Simulation summary

PET-MAD run on CoBa2O4 in Pnma, #62, (001) surface plane finished: adsorption energy of whole H2 by a learned potential, which relaxed the structures = -0.11 eV
PET-MAD run on Ti2Hf2N3 in C2/m, #12, (31-1) surface plane finished: adsorption energy of whole H2 by a learned potential, which relaxed the structures = -0.21 eV
PET-MAD run on SrP2 in P21/c, #14, (010) surface plane finished: adsorption energy of whole H2 by a learned potential, which relaxed the structures = -0.09 eV
PET-MAD run on CuHfGe in I4/mmm, #139, (112) surface plane finished: adsorption energy of whole H2 by a learned potential, which relaxed the structures = -0.38 eV